Computed values

[PBE0-D3(BJ)/SMD//B3LYP-D4] Sn–O bond cleavage in Sn(OH)3-OSn(OH)3 (a cluster model of SnO2) by aqueous NH2OH attacking through its O atom, 1 M etchant, 3 more waters treated explicitly, bond from the metal to the incoming group forms first (remark: this method missed its lab check; the change with temperature is unreliable; the metal has fewer neighbors than in many solids, so may react far more easily than its film; the metal may hold too few waters; ωB97M-V's barriers on metals are below measured ones; forms with a further bridge, which can be much lower, were left out): per-bond log10 TST rate (rate in s⁻¹) for 1 M etchant at T = 80 °C = 6.0
[PBE0-D3(BJ)/SMD//B3LYP-D4] aqueous acid attack by H3O⁺ on cluster-modeled low-k organosilicate (SiF3-CH3) with hydrolytic Si-C bond rupture, 1 M etchant, 4 more waters treated explicitly, associative channel (remark: this method missed its lab check; the change with temperature is unreliable; probably too high, as the hydronium must stay beside the bond): per-bond log10 TST rate (rate in s⁻¹) for 1 M etchant at T = 80 °C = -13.2, per-bond log10 TST rate (rate in s⁻¹) for 1 M etchant at T = 160 °C = -10.2
[ωB97M-V/C-PCM//B3LYP-D4] cleavage of the Si–Cl bond in the Si(SiH3)3–Cl cluster model of halogen-etched silicon by OH⁻ in aqueous solution, 3 extra explicit H2O, [etchant] = 1 M, direct route, no adduct (remark: this method missed its lab check; the change with temperature is unreliable; rough, as its top isn't a saddle): per-bond log10 TST rate (rate in s⁻¹) for 1 M etchant at T = 80 °C = 5.0
[LC-ωPBE-D3(BJ)/SMD//B3LYP-D4] the aqueous cleavage of the Si-N bond of Si(NH2)2F-NHSiH3 (a cluster model of silicon nitride) by water (helped by H3PO4), 3 further explicit waters, etchant at 1 mol/L, associative path (remark: this method missed its lab check; the change with temperature is unreliable; probably overstates the barrier, as another protonated group would leave first; ωB97M-V's Si-N barriers are far below those from measured etch rates): per-bond log10 TST rate (rate in s⁻¹) for 1 M etchant at T = 80 °C = -1.9, per-bond log10 TST rate (rate in s⁻¹) for 1 M etchant at T = 160 °C = 0.9
[PBE0-D3(BJ)/SMD//B3LYP-D4] the aqueous cleavage of the Si-N bond of Si(NHSiH3)2(OH)-NHSiH3 (a cluster model of silicon nitride) by HCl, 3 further explicit waters, etchant at 1 mol/L, its parts already together, associative path (remark: this method missed its lab check; the change with temperature is unreliable; ωB97M-V's Si-N barriers are far below those from measured etch rates): per-bond log10 TST rate (rate in s⁻¹) for 1 M preassociated etchant at T = 80 °C = 3.7
[ωB97M-V/C-PCM//B3LYP-D4] attack of water that breaks the Si–Si bond of the SiGeSn cluster model Si(SiH3)(SnH3)(OH)-SiH3 in the aqueous phase, 3 additional explicit water molecules, pure water, direct pathway without an adduct (remark: this method missed its lab check; the change with temperature is unreliable): log10 of the pseudo-first-order Eyring rate constant per bond in s⁻¹ at 80 °C in pure water = -7.5, log10 of the pseudo-first-order Eyring rate constant per bond in s⁻¹ at 160 °C in pure water = -5.4
[r2SCAN-D4/SMD//B3LYP-D4] the aqueous cleavage of the Si-N bond of SiH3-NHSiH3 (a cluster model of hydrogen-rich nitride or polysilazane) by HF, 3 further explicit waters, etchant at 1 mol/L, associative path (remark: this method missed its lab check; the change with temperature is unreliable; ωB97M-V's Si-N barriers are far below those from measured etch rates): per-bond log10 TST rate (rate in s⁻¹) for 1 M etchant at T = 80 °C = 3.1
[DLPNO-CCSD(T)/CBS//B3LYP-D4 plus ωB97M-V/SMD solvation] the aqueous cleavage of the Si-O bond of Si(OSiH3)2F-OSiH3 (a cluster model of SiO2) by HF2⁻, 3 further explicit waters, etchant at 1 mol/L, associative path (remark: this method missed its lab check; the change with temperature is unreliable; B3LYP-D4 and ωB97M-V disagree, so the saddle may be misplaced): per-bond log10 TST rate (rate in s⁻¹) for 1 M etchant at T = 80 °C = 2.0